Calculated properties

| formula | symmetry | case | theory | result |
|---|---|---|---|---|
| V6NiP | P3 | - | DFT-HSE06 | electronic DOS in a window of about ±0.4 eV centered on the Fermi energy 0.721 states/eV per atom |
| La2SbSe | Imma | - | DFT-r2SCAN | electronic DOS in a window of about ±0.4 eV centered on the Fermi energy 0.429 states/eV per atom |
| SnGe5 | P21/m | +0.5% biaxial strain parallel to (001) | DFT-PBEsol | electronic DOS in a window of about ±0.4 eV centered on the Fermi energy 0.072 states/eV per atom; energy difference ΔE with respect to the unstrained lattice 0.422 meV/atom; mean in-plane normal stress in the tension-positive convention 0.689 GPa |
| PuTl3 | Pm-3m | (111) plane strained biaxially by +4.5%, remaining dimensions unchanged | DFT-r2SCAN | electronic DOS in a window of about ±0.4 eV centered on the Fermi energy 1.285 states/eV per atom; largest local spin magnetic moment μ_spin 5.575 μB |
| HfTi2Cu4Si4 | Imm2 | -1% biaxial strain parallel to (010) | DFT-PBEsol | electronic DOS in a window of about ±0.4 eV centered on the Fermi energy 0.512 states/eV per atom; energy difference ΔE with respect to the unstrained lattice 2.998 meV/atom; mean in-plane normal stress in the tension-positive convention -2.989 GPa |
| BaSrGa2 | C2 | - | DFT (LDA) | electronic DOS in a window of about ±0.4 eV centered on the Fermi energy 0.630 states/eV per atom |
| ScAl2GeNO | R-3m | - | TASK | electronic DOS in a window of about ±0.4 eV centered on the Fermi energy 0.440 states/eV per atom |
| Fe2IrZn | Cmmm | ferromagnetic alignment | DFT (LDA) | electronic DOS in a window of about ±0.4 eV centered on the Fermi energy 1.014 states/eV per atom; spin polarization ratio near the Fermi energy -23.32 %; largest local spin magnetic moment μ_spin 2.112 μB |
| Fe2Ga2O5 | P-3m1 | no spin | DFT-r2SCAN | electronic DOS in a window of about ±0.4 eV centered on the Fermi energy 0.906 states/eV per atom |
| ScHf2Fe9 | R-3m | - | DFT-PBEsol | electronic DOS in a window of about ±0.4 eV centered on the Fermi energy 1.054 states/eV per atom; spin polarization ratio near the Fermi energy -6.88 %; largest local spin magnetic moment μ_spin 1.795 μB |
| ZrIrSi | Pnma | - | rev-vdW-DF2 | electronic DOS in a window of about ±0.4 eV centered on the Fermi energy 0.529 states/eV per atom |
| La4Zn4Mg3In | Pm | - | DFT-PBEsol | electronic DOS in a window of about ±0.4 eV centered on the Fermi energy 0.868 states/eV per atom |